| crystal | space group | case | method | remark | surface energy [J/m²] |
|---|---|---|---|---|---|
| (001) Zn2SiO4-IV surface | - | - | DFT (r2SCAN) | - | 0.72 |
| CaTa2O4 | Pmm2 | (010) surface | DFT (r2SCAN) | may be polar | 1.86 |